Task: estimate the DFT-PBEsol result for the (0001) surface of hexagonal Mn3Ge (space group P63/mmc) (8.2 Å thin film).
Answer: surface energy σ 2.24 J/m^2

Q: What does MS0 give for Ni substituting for Fe in FeB (space group Cmcm) (1 in 12) (remark: doubtful: it includes the strain energy of another functional's geometry)?
A: The substitution energy E_sub is 0.25 eV.

Task: estimate the DFT-HSE06 result for the (11-20) surface of rhombohedral Mg4Ag3Sn (space group R-3m) (7.1 Å thin film) (remark: doubtful: it includes the strain energy of another functional's geometry).
Answer: surface energy σ 0.66 J/m^2

Task: estimate the DFT-HSE06 result for the (001) surface of FeTi2O5 (space group Cmcm) (20.0 Å film).
Answer: net magnetization 0.50 μ_B/atom